{"compound": "Na2ScBiSb", "space_group": "P4/nmm", "system": "+1.6% biaxial strain in the (001) plane", "method": "PET-OMat-S (machine-learned potential)", "energy difference ΔE with respect to the unstrained lattice [meV per atom]": 4.956, "mean in-plane normal stress in the tension-positive convention [GPa]": 1.476}
{"compound": "Ga1 In7", "space_group": "Cmmm", "method": "PBE", "formation energy per atom [eV/atom]": 0.01}